Simulation summary

| crystal | symmetry | case | functional | result |
|---|---|---|---|---|
| hexagonal ZnIn2S4 | P63mc, No. 186 | 2D form, 2 monolayers | r2SCAN+D3(BJ) | mean distance to the nearest neighbour 2.420 Å; height between the outermost atoms 21.85 Å; mean spacing of the layers 12.42 Å |
| HfZrO4(100) | Pmmn, No. 59 | film 5.4 angstroms in thickness | PBE | mean distance to the nearest neighbour 2.069 Å; distance between the film's outermost nuclei 3.931 Å; shortest distance between two atoms 2.043 Å |
| IrPt(010) | Pmmn, No. 59 | film 11.6 angstroms in thickness | PBEsol | mean distance to the nearest neighbour 2.657 Å; distance between the film's outermost nuclei 9.634 Å; shortest distance between two atoms 2.614 Å |
| IrSnO4(100) | Cmmm, No. 65 | film 13.3 angstroms in thickness | PBE | mean distance to the nearest neighbour 2.000 Å; distance between the film's outermost nuclei 12.65 Å; shortest distance between two atoms 1.952 Å |
| YSc2AlN4(11-20) | R3m, No. 160 | film 7.9 angstroms in thickness | LDA | mean distance to the nearest neighbour 2.060 Å; distance between the film's outermost nuclei 6.771 Å; shortest distance between two atoms 1.861 Å |
| NiCu4 | - | (001) slab, ~11 Å thick ({311} of the parent cubic lattice), outermost Cu replaced by Ag | PBE | mean distance to the nearest neighbour 2.522 Å; height between the outermost atoms 10.22 Å; distance from a replaced site to the nearest atom of the rest of the film 2.634 Å |
| NiFe(10-10) | R-3m, No. 166 | film 5.7 angstroms in thickness | PBEsol | mean distance to the nearest neighbour 2.415 Å; distance between the film's outermost nuclei 4.834 Å; shortest distance between two atoms 2.395 Å |
| Hf | P6/mmm | (0001) surface, 7.1 Å film | LDA | mean distance to the nearest neighbour 2.832 Å; distance between the film's outermost nuclei 5.734 Å; shortest distance between two atoms 2.806 Å |
| gamma-Nb4N3 | I4/mmm | (100) surface, 6.5 Å film | PBEsol | mean distance to the nearest neighbour 2.097 Å; distance between the film's outermost nuclei 4.608 Å; shortest distance between two atoms 2.037 Å |
| W4Mo3(110) | I4/mmm, No. 139 | film 8.9 angstroms in thickness | r2SCAN | mean distance to the nearest neighbour 2.667 Å; distance between the film's outermost nuclei 6.611 Å; shortest distance between two atoms 2.653 Å |
| Th2S3-type Ti2O3 | Pnma | (100) surface, 15.8 Å film | PBE | mean distance to the nearest neighbour 2.011 Å; distance between the film's outermost nuclei 16.07 Å; shortest distance between two atoms 1.847 Å |
| HfSnSe2Te2 | Pm, No. 6 | 2D form, 2 monolayers | PBE+D3(BJ) | mean distance to the nearest neighbour 2.746 Å; height between the outermost atoms 9.904 Å; mean spacing of the layers 6.481 Å |